First-principles data

## Zn12In in I4/mmm
r²SCAN results
real permittivity ε′ at 633 nm: -42
ε″(633 nm): 20

## InAu$_{3}$Mg in Cm, no. 8
r²SCAN results
real permittivity ε′ at 633 nm: -23
ε″(633 nm): 24

## Pd12SnSb3 in P4/mmm
r²SCAN results
real permittivity ε′ at 633 nm: -7.7
ε″(633 nm): 36

## BaLaAl2Ge in Cmcm
r²SCAN results
real permittivity ε′ at 633 nm: 7.7
ε″(633 nm): 16